{"compound": "LaZn2AlGe", "space_group": "P4/nmm", "method": "r²SCAN", "shear modulus μ [GPa]": 52.2, "modulus of elasticity [GPa]": 129, "Poisson's ratio": 0.24, "crystallographic density Dx [g/cc]": 6.26, "hydrostatic bulk modulus [GPa]": 81.9, "universal elastic anisotropy (AU)": 0.14}
{"compound": "Tl2ZnBr3Cl", "space_group": "P21/m", "method": "r²SCAN+rVV10 shifted to the HSE06 gap", "refractive index at 589 nm for light polarized along b": 2.08, "principal refractive index at 589 nm (axis close to the bc-plane normal)": 2.10, "n at 589 nm along the indicatrix axis 3° from the crystallographic c axis": 2.17}
{"compound": "ammonium tetrafluoroaluminate", "space_group": "P42/mbc", "method": "r²SCAN+rVV10", "average atomic basin volume of nitrogen from Bader analysis [Å^3]": 13.7, "average atomic basin volume of hydrogen from Bader analysis [Å^3]": 2.4, "average atomic basin volume of aluminum from Bader analysis [Å^3]": 3.0, "average atomic basin volume of fluorine from Bader analysis [Å^3]": 13.3}
{"compound": "Sr3LaZn4", "space_group": "P4/mmm", "method": "r²SCAN", "La atomic magnetic moment μ(La) [μB]": 0.12}
{"compound": "Cs3Tl3CdBr8", "space_group": "R-3m", "method": "r²SCAN+rVV10", "me* (DOS) [m0]": 0.79, "conduction-band effective DOS at room temperature [per cm³]": 1.7e+19, "ΔE to next CB [eV]": 0.44, "hole effective mass mh* [m0]": 1.7, "hole density-of-states effective mass [m0]": 2.4, "hole effective density of states (Nv) at room temperature [per cm³]": 9.4e+19}
{"compound": "La6TiGe2S14", "space_group": "P3", "method": "r²SCAN", "electron effective mass [m0]": 1.20}
{"compound": "NaInBr4", "space_group": "P212121", "method": "r²SCAN+rVV10 shifted to the HSE06 gap", "photon energy hν at the 1 per micron onset of direct absorption [eV]": 3.95, "calculated onset energy in excess of the band gap Eg [eV]": 0.03, "photon energy hν at the 10 per micron onset of direct absorption [eV]": 4.53, "direct absorption coefficient at 589 nm [per μm]": 0.00, "limiting efficiency of a 0.5-micrometre-thick solar cell based on the direct absorption spectrum [%]": 0.0}
{"compound": "Ta8Cr", "space_group": "I4/mmm", "method": "r²SCAN", "ΔEf [eV atom⁻¹]": 0.05}
{"compound": "Cs3K3CoF8", "space_group": "C2/m", "method": "r²SCAN+U", "cell volume per atom [A^3/atom]": 22.2}
{"compound": "Sc3Au3Sb4", "space_group": "I-43d", "method": "r²SCAN", "E(VB) − E(VB−1) [eV]": 0.00}
{"compound": "LiMnInCl4", "space_group": "P21/m", "method": "r²SCAN+U+rVV10", "average Bader charge of Li [e]": 0.89, "average Bader charge of Mn [e]": 1.46, "average Bader charge of In [e]": 0.81, "average Bader charge of Cl [e]": -0.79}
{"compound": "NiRh2Zn3", "space_group": "P-3m1", "method": "r²SCAN", "real part of the relative permittivity at 633 nm": -3.7, "optical dielectric constant (imaginary part, 633 nm)": 20}
{"compound": "Ba9Sc2Si6O24", "space_group": "R-3", "method": "r²SCAN", "∂Eg/∂p [meV/GPa]": 28.4, "calculated volumetric deformation potential of the energy gap [eV]": -2.54, "calculated V(∂Eg^dir/∂V) [eV]": -2.10, "hydrostatic bulk modulus [GPa]": 89.5}
{"compound": "La5AuGa4Al15", "space_group": "I4mm", "method": "r²SCAN", "La-5d N(EF) per eV per La atom": 0.92, "La-4f N(EF) per eV per La atom": 0.18, "Au-5d N(EF) per eV per Au atom": 0.058, "Ga-4s N(EF) per eV per Ga atom": 0.20, "Ga-4p N(EF) per eV per Ga atom": 0.30, "Al-3p N(EF) per eV per Al atom": 0.24}
{"compound": "KNaThBr6", "space_group": "P-31c", "method": "r²SCAN+rVV10", "shortest Th–Br distance [Å]": 2.85, "shortest Na–Br distance [Å]": 2.93, "shortest K–Br distance [Å]": 3.23}
{"compound": "SrCu9Si4", "space_group": "I4/mcm", "method": "r²SCAN", "L* value": 81, "a* value": -3, "color parameter b*": 3, "CIELAB chroma": 4}